First-principles data

Compound & Symmetry & Method & Semilocal EA [eV] & VBM depth below vacuum (semi-local functional) [eV] & observed \\
\hline
Al2O3(010) & Cc & r2SCAN+rVV10 & 4.38 & 8.96 & Al2O3 (phase not stated): electron affinity = 1.92 eV \\